Simulation summary

With rMS-RPBEl, we obtain for Y₃ScC₂Se₂ in P3m1 an electronic density of states near the Fermi level (within about 0.2 eV) of 0.034 states/eV per atom.